Task: estimate the rev-vdW-DF2 result for the band of the antisymmetric Si-Cl stretch of Cl bonded to Si (2 modes per cell) at the reacting site after the step Si-H* + SiCl4 → Si-SiCl3* + HCl on hydrogen-terminated silicon (100)-(2×1) with one hydrogen atom at each end of every dimer (1.2 nm² cell) (remark: not checked against measurements; the product may have lower forms).
Answer: IR intensity per cell from the dynamic dipole normal to the surface 17 km/mol

Q: What does DFT-PBEsol give for the band of the O-H stretch of hydrogen-bonded OH bonded to Si (one mode per cell) at the reacting site after the step O-H* + HfCl4 → O-HfCl3* + HCl on amorphous SiO2 with 4.1 OH per nm² (1.5 nm² cell) (remark: not checked against measurements; one small patch, and a learned potential made the glass; the product may have lower forms)?
A: The IR intensity per cell from the dynamic dipole normal to the surface is 37 km/mol.

Q: What does r²SCAN+rVV10 give for the band of the scissor of CH2 bonded to C and Zn (one mode per cell) at the reacting site after the step O-H* + ZnEt2 → O-ZnEt* + C2H6 on hydroxylated monoclinic HfO2(-111), with 2.3 terminal OH and 2.3 bridging OH per nm² (1.3 nm² cell) (remark: not checked against measurements; the product may have lower forms)?
A: The IR intensity per cell from the dynamic dipole normal to the surface is 1.5 km/mol.

Task: estimate the DFT-PBEsol result for the band of the C-H stretch of CH3 bonded to N (the highest in wavenumber of 4 such; one mode per cell) at the reacting site after the step N-H* + Hf(NEtMe)4 → N-Hf(NEtMe)3* + HNEtMe on β-Si3N4(0001) with 6.0 NH2/nm² and 6.0 NH/nm² (1.5 nm² cell) (remark: not checked against measurements; the product may have lower forms).
Answer: IR intensity per cell from the dynamic dipole normal to the surface 1.1 km/mol

Q: What does r²SCAN+rVV10 give for the band of the symmetric N-H stretch of NH2 bonded to Al (one mode per cell) at the reacting site after the step N-H* + Hf(NEtMe)4 → N-Hf(NEtMe)3* + HNEtMe on (NH2 + H)/AlN(10-10) at full coverage (one NH2 atop each surface Al, one H atop each surface N) (0.9 nm² cell) (remark: not checked against measurements; noisy force constants; the product may have lower forms)?
A: The IR intensity per cell from the dynamic dipole normal to the surface is 5.8 km/mol.

Q: What does DFT-PBEsol give for the band of the O-H stretch of weakly hydrogen-bonded OH bonded to two Al (mixed with the O-H stretch of hydrogen-bonded OH bonded to two Al; one mode per cell) at the reacting site before the step O-H* + O-MoF5* → (O)2MoF4* + HF (earlier: MoF6 binds at O-H and loses F as HF) on hydroxylated α-Al2O3(0001), with 15.3 bridging OH per nm² (1.4 nm² cell) (remark: not checked against measurements; rough, from few k-points)?
A: The infrared band strength per cell, summed over the two in-plane axes is 6.6 km/mol.

Task: estimate the DFT-PBEsol result for the band of the Ge-H stretch of GeH bonded to three Ge (one mode per cell) at the reacting site before the step SiH4(g) → SiH3* + H* (at two bonded surface atoms (bare Ge and bare Ge)) on Ge(110) with adsorbed H covering the rest of the surface (1.4 nm² cell) (remark: not checked against measurements).
Answer: IR intensity per cell from the dynamic dipole normal to the surface 15 km/mol